Calculated properties

The (150) surface of CaAu (Cmcm) was studied in r2SCAN+rVV10, where its work function equals 3.03 eV.

Within r2SCAN meta-GGA, the (211) surface of inverse perovskite Ca₃TlN is found to have a work function of 2.38 eV.

The (221) surface of Ti₂GaAl (P4/mmm) was studied in r2SCAN meta-GGA, where its work function equals 4.03 eV.

The (110) surface of Hf2OsIr (Fm-3m) was studied in r2SCAN+rVV10, where its work function equals 4.54 eV.

Within r2SCAN meta-GGA, the (110) surface of La₂Rh₆P (Fm3̄m) is found to have a work function of 3.69 eV.

The (011̄) surface of Mn₄Fe₃In₂ (P1̄) was studied in r2SCAN meta-GGA, where its work function equals 3.98 eV.

The (112̄1) surface of LuRu₃B₂ (P6/mmm) was studied in r2SCAN meta-GGA, where its work function equals 4.31 eV.

The (0001) surface of hcp scandium (P6₃/mmc) was studied in r2SCAN+rVV10, where its work function equals 3.83 eV. Experimentally, Sc (hcp, P63/mmc) has a work function of 3.5 eV.

Within r2SCAN meta-GGA, the (201) surface of Ca₂Pd₆Sb (C2/m) is found to have a work function of 4.18 eV.

Within r2SCAN+rVV10, the (0001) surface of Ba₄O₃ (R3̄m) is found to have a work function of 3.52 eV.

Within r2SCAN meta-GGA, the (112̄6) surface of Zr₂Ti₃Os (R3̄m) is found to have a work function of 3.55 eV.

Within r2SCAN+D4, the (010) surface of YTe₃ (yttrium tritelluride) (Cmcm) is found to have a work function of 4.95 eV.

The (201) surface of Sc₄ZrO (C2/c) was studied in r2SCAN+rVV10, where its work function equals 3.20 eV.

The (213̄1) surface of Zr₄Al₃ (P6/mmm) was studied in r2SCAN meta-GGA, where its work function equals 3.81 eV.

Within r2SCAN meta-GGA, the (210) surface of Cr₄Re (I4/m) is found to have a work function of 4.56 eV.

The (116) surface of WPd₇ (I4/mmm) was studied in r2SCAN meta-GGA, where its work function equals 4.88 eV.

The (001) surface of Hf₂AgN (Cmcm) was studied in r2SCAN meta-GGA, where its work function equals 3.75 eV.

The (112) surface of Fe₃B₄ (Immm) (non-spin-polarized) was studied in r2SCAN meta-GGA, where its work function equals 5.31 eV.

Within r2SCAN meta-GGA, the (011) surface of HfTa₂Si₆ (C222) is found to have a work function of 4.69 eV.

The (013) surface of ZrPdSb (Pnma) was studied in r2SCAN meta-GGA, where its work function equals 3.99 eV.

Within r2SCAN+rVV10, the (101̄) surface of La₆As₅Te (C2/m) is found to have a work function of 3.20 eV.

The (101̄7) surface of Sb₄SeS₂ (R3̄m) was studied in optB88-vdW, where its work function equals 4.57 eV.

Within r2SCAN meta-GGA, the (101̄2) surface of CaAl₂Si₂ (P3̄m1) is found to have a work function of 3.18 eV.

The (111) surface of LiRhIn₂ (Fm3̄m) was studied in DFT (PBEsol), where its work function equals 3.61 eV.